[r²SCAN+rVV10] monoclinic La4SnSbSe2 (P2/m): worst-axis resistivity scaling figure of merit ρ0 × λ = 33.2 ×10⁻¹⁶ Ω m²
[r²SCAN] hexagonal HfNiGa intermetallic (P-62m): reflectance at 450 nm = 53 %, reflectance at 550 nm = 55 %, reflectance at 633 nm = 53 %, reflectance at 650 nm = 52 %
[r²SCAN+rVV10] SnTe2 (P63mc): imaginary dielectric function ε2 (interband only) at 3 eV = 12, imaginary dielectric function ε2 (interband only) at 5 eV = 9.6
[r²SCAN] monoclinic Y2Cu2Si (yttrium copper silicide) (C2/c): worst-axis resistivity scaling figure of merit ρ0 × λ = 29.5 ×10⁻¹⁶ Ω m²
[r²SCAN] rhombohedral Ca3MgZn8 intermetallic (R3m): CIELAB lightness L* = 89, colour parameter a* = 1, b* coordinate in CIELAB colour space = -2, C*ab = 2
[r²SCAN] cubic NbFe4Ga intermetallic (F-43m): position of the reflectivity dip = 620 nm, minimum reflectance of the dip = 53 %
[r²SCAN] MgIrPtAl (F-43m): average Bader charge of Mg = 1.63 e, average Bader charge of Ir = -1.96 e, average Bader charge of Pt = -1.84 e, average Bader charge of Al = 2.17 e
[r²SCAN+rVV10] KLiSeCl6 (P312): average volume per atom = 26.7 A^3/atom
[r²SCAN] Ag2TeF6 (P42/mnm): hull distance = 91 meV atom⁻¹, cohesion energy = 3.17 eV/atom, crystal density = 4.92 g/cm3, formation energy E_f calculated with spin–orbit coupling (SOC) = -1.681 eV/atom
[r²SCAN+rVV10] monoclinic Ba6Pd2Au intermetallic (C2/m): compression modulus = 13 GPa
[r²SCAN] triclinic Ca2AgTeO6 (P1): average volume per atom = 13.3 A^3/atom
[r²SCAN] La3Cu2Si3 (Cmcm): average imaginary part of the interband relative permittivity (800–2500 nm) = 26